Simulation summary

tetragonal CuBaN (P42/mmc), neutral vacant copper site (Va_{Cu}), 24-atom supercell, elemental reference states by HSE06 hybrid DFT (remark: doubtful: it includes the strain energy of another functional's geometry) → defect formation energy 1.75 eV
MgZr3Pt2PdAl2 (Amm2), (110) surface, 6.9 Å film by r²SCAN+SOC (remark: doubtful: it includes the strain energy of another functional's geometry) → γ_surf 1.88 J/m2
orthorhombic In5FeSc (Pmmm), ruthenium-on-iron substitution (Ru_{Fe}), sublattice concentration 1/4 by r2SCAN meta-GGA → density of electronic states g(E) within roughly 0.4 eV on either side of the Fermi level 0.416 states/eV per atom, spin polarization ratio near the Fermi energy -6.56 %, net magnetic moment of the simulation cell (spin only) 1.25 μB, max. atomic spin moment m_s 2.590 μB
rhombohedral SnCdSc2O6 (R3), neutral vacant scandium site (Va_{Sc}) (site 1 of 2), 40-atom simulation cell by GGA-PBEsol → net magnetic moment of the simulation cell (spin only) 3 μB, max. atomic spin moment m_s 0.467 μB